interstitial Mg in amorphous La2Si2O7, total cell charge +2, mean over cells of the lowest-energy site by DFT-r2SCAN (remark: a learned potential made the glass) → net Bader charge of Mg 1.76 e, net spin magnetization 0.0 Bohr magnetons
NbSi2 (space group #180), magnesium replacing silicon by DFT-r2SCAN → Mg Bader charge 1.55 e, Mg magnetic moment 0 Bohr magnetons, V_rel 6.3 Å3, d_min(Mg-Si) 2.61 Å, d_min(Mg-Nb) 2.71 Å
4H-SiC, pair made of magnesium replacing silicon and nitrogen replacing carbon, 4H polytype, charge -1, on the Si site with 4 C at 1.88 to 1.89 Å and the C site with 4 Si at 1.88 to 1.90 Å, atom: Mg with 3 C at 2.07 to 2.09 Å and 1 N at 2.09 Å, part of the defect by DFT-r2SCAN → Mg Bader charge q (ground state) 1.57 e